Calculated properties

[r2SCAN] Cl solute in Ru: dγ_SF/dc = -52.967 mJ/m² per at.%, stacking-fault energy γ_SF of the unalloyed metal = 702.062 mJ/m², lattice volume expansion per solute atom = 3.781 Å³